DFT results

Within r2SCAN with HSE06 band edges, H in an interstitial position in Mg3Nb2O8 (space group Cmce) is found to have a zero phonon line (hole capture at charge 0) of 4.49 eV, a relaxation energy (hole capture at charge 0) of 0.89 eV, a mean phonon energy (hole capture at charge 0) of 94 meV, a lower bound on the Huang Rhys factor (hole capture at charge 0) of 9.5, a classical barrier to nonradiative capture (hole capture at charge 0) of 3.65 eV and an emission peak if radiative (hole capture at charge 0) of 3.60 eV.
Interstitial H in CaCu2S2 (space group P-3m1) was studied in r2SCAN with HSE06 band edges, where its zero phonon line (electron capture at charge 0) equals 1.23 eV, its relaxation energy (electron capture at charge 0) equals 0.34 eV, its mean phonon energy (electron capture at charge 0) equals 49 meV, its lower bound on the Huang Rhys factor (electron capture at charge 0) equals 7.0, its classical barrier to nonradiative capture (electron capture at charge 0) equals 0.58 eV and its emission peak if radiative (electron capture at charge 0) equals 0.89 eV.
Within r2SCAN with HSE06 band edges, an O-site vacancy in BiAsO4 (space group P2_1/c) (site 4e at 0.36 0.6 0.03) is found to have a zero phonon line (electron capture at charge +2) of 2.49 eV and a relaxation energy (electron capture at charge +2) of 2.17 eV.
F on S's site in Sr2Bi2O2S3 (space group C2/m) (site 4i at 0.37 0 0.29) was studied in r2SCAN with HSE06 band edges (remark: further charges may be stable), where its zero phonon line (hole capture at charge -1) equals 1.29 eV, its relaxation energy (hole capture at charge -1) equals 0.70 eV, its mean phonon energy (hole capture at charge -1) equals 22 meV, its lower bound on the Huang Rhys factor (hole capture at charge -1) equals 31.1, its classical barrier to nonradiative capture (hole capture at charge -1) equals 0.12 eV and its emission peak if radiative (hole capture at charge -1) equals 0.59 eV.
Interstitial Ga in chalcopyrite InGaP2 (space group I-42d) was studied in r2SCAN with HSE06 band edges (remark: further charges may be stable), where its zero phonon line (electron capture at charge +2) equals 1.41 eV, its relaxation energy (electron capture at charge +2) equals 0.10 eV, its emission peak if radiative (electron capture at charge +2) equals 1.32 eV and its emission width at 300 K (electron capture at charge +2) equals 0.17 eV.
Within r2SCAN with HSE06 band edges, Ge on the Be site in Ag2BeGeSe4 (space group I-4) (remark: further charges may be stable) is found to have a zero phonon line (hole capture at charge +1) of 0.86 eV, a relaxation energy (hole capture at charge +1) of 0.38 eV, a mean phonon energy (hole capture at charge +1) of 20 meV, a lower bound on the Huang Rhys factor (hole capture at charge +1) of 18.6, a classical barrier to nonradiative capture (hole capture at charge +1) of 0.15 eV and an emission peak if radiative (hole capture at charge +1) of 0.48 eV.
A Se-site vacancy in Cu2ZnSiSe2S2 (space group C2) was studied in r2SCAN with HSE06 band edges, where its zero phonon line (hole capture at charge -1) equals 1.16 eV, its relaxation energy (hole capture at charge -1) equals 0.19 eV, its mean phonon energy (hole capture at charge -1) equals 29 meV, its classical barrier to nonradiative capture (hole capture at charge -1) equals 1.24 eV, its emission peak if radiative (hole capture at charge -1) equals 0.97 eV and its emission width at 300 K (hole capture at charge -1) equals 0.24 eV.
Within r2SCAN with HSE06 band edges, S on O's site in Sm(IO3)3 (space group P21/c) (site 4e at 0.36 0.66 0.05) (remark: further charges may be stable) is found to have a zero phonon line (electron capture at charge +1) of 2.68 eV, a relaxation energy (electron capture at charge +1) of 0.88 eV, a mean phonon energy (electron capture at charge +1) of 55 meV, a lower bound on the Huang Rhys factor (electron capture at charge +1) of 16.0, a classical barrier to nonradiative capture (electron capture at charge +1) of 0.93 eV and an emission peak if radiative (electron capture at charge +1) of 1.81 eV.